Computed values

With r²SCAN+rVV10, we obtain for an N atom (in C8H24MoN4; bonded to 2 C and Mo; one of 3 alike) of reacted Mo(NMe2)4 (inserted into a surface Si-O bond) on amorphous SiO2 surface with F at an areal density of 4.1 atoms/nm² (at a coverage of 0.69/nm²) (remark: one small patch, and a learned potential made the glass; the surface is metastable, as it has a lower form; other products may be lower) a length of the shortest nitrogen–carbon bond of 1.45 Å, a largest bond length d(N–C) of 1.46 Å, a bond distance R(N–Mo) of 1.95 Å and a perpendicular height above the outermost heavy atom of the adsorbate-free substrate of 0.7 Å.
Calculations on an N atom (bonded to 2 C and As; one of 2 alike) of intact adsorbed As(NMe2)3 on adsorbate-free Cu (111) facet (at a coverage of 1.14/nm²) with r²SCAN+rVV10 yield a length of the shortest nitrogen–carbon bond of 1.44 Å, a largest bond length d(N–C) of 1.45 Å, a bond distance R(N–As) of 1.83 Å and a perpendicular height above the outermost heavy atom of the adsorbate-free substrate of 3.6 Å.